hybrid DFT (HSE06) gives a neutral Sc interstitial (Sc_i) in tetragonal Ag3ScCa2 (P4/mmm) (24-atom cell) a density of states within about 0.4 eV of the Fermi energy of 0.561 states/eV per atom.
DFT-PBEsol predicts that tetragonal strontium hafnate (P4/mbm) has an onset of the high-absorption region (α ≥ 10/μm) of 4.565 eV, a 589 nm reflectivity of 13.98 %, a n at 589 nm of 2.195, an imaginary part of the refractive index at 589 nm of 0.000, a n at 193 nm of 2.674 and an imaginary part of the refractive index at 193 nm of 1.016.
hybrid DFT (HSE06) predicts that neutral Ti on the Rh site (TiRh) in tetragonal Co2RhTi (P4/mmm) (32-atom cell) has a density of states within about 0.4 eV of the Fermi energy of 0.508 states/eV per atom.
SevenNet-0 (machine-learned potential) predicts that La-site Y (YLa) in tetragonal LaCs3I6 (P4_2/m) (1 in 4) has an energy of substitution of 0.4 eV.